Calculated properties

| Compound | Symmetry | System | Functional | Remark | Highest phonon wavenumber at q = 0 (without LO–TO splitting) [cm^-1] |
|---|---|---|---|---|---|
| Rb2AuBr | Cmcm | constrained to the Rb2AuCl lattice | r2SCAN | without LO-TO splitting | 120 |
| HfMoGe | Pnma | +3% (100) biaxial strain | r2SCAN | without LO-TO splitting | 281 |
| Zr2VCN2 | Cm | - | PET-OMat-S (machine-learned potential) | without LO-TO splitting | 605 |
| CsCl-type RhIn | - | -1% (001) biaxial strain | HSE06 | without LO-TO splitting | 177 |
| Sc4NbTe4 | C2/m | constrained to the Sc4SbTe4 lattice | PET-MAD-S 1.6 (machine-learned potential) | without LO-TO splitting | 241 |
| TiSe2 | P63mc | +1.6% biaxial strain in the (0001) plane | r2SCAN+D3(BJ) | without LO-TO splitting | 307 |
| Ge3Si2 | Imm2 | - | PET-OMAD-S (machine-learned potential) | without LO-TO splitting | 466 |
| Li2PbGeS4 | I-42m | - | PBEsol | without LO-TO splitting | 392 |